DFT results

- RhLaNP(100) surface (#129), 7.8 Å film: r2SCAN meta-GGA work function 3.01 eV
- Ga₂IrSc(110) surface (#63), 7.7 Å film: r2SCAN meta-GGA work function 3.53 eV
- indium bismuthide(010) surface (#59), 14.1 Å film: DFT (PBEsol) work function 3.99 eV
- Pb₃SeTe₂(010) surface (#15), 6.7 Å film: DFT (PBEsol) work function 4.34 eV
- NbSrO₃(112̄0) surface (#167), 11.4 Å film: DFT (PBEsol) work function 2.78 eV
- Au6Ag5Sn, (010) film, about 9 Å thick ({11-20} on the underlying hexagonal axes), with Pd for the outermost Ag: DFT-LDA work function 5.28 eV
- AgPdSr₂(110) surface (#123), 5.3 Å film: HSE06 hybrid DFT work function 2.26 eV
- TaRh5Ga4 (P4/mmm), (110) surface, 8.3 Å film: HSE06 hybrid DFT work function 4.69 eV
- Mg7In2 (P-31m), (11-20) surface, 8.3 Å film: MS0 (remark: doubtful: the cells may differ in a second way, such as a distortion that only some of them made, so their differences needn't come from the stated change) work function 3.61 eV
- PtMo(101) surface (#123), 4.5 Å film: r2SCAN meta-GGA work function 5.06 eV
- Ti2CSb (P63/mmc), (10-10) surface, 13.9 Å film: DFT-LDA work function 2.89 eV
- Rh₂CeGe₂(100) surface (#139), 4.1 Å film: HSE06 hybrid DFT (remark: doubtful) work function 4.24 eV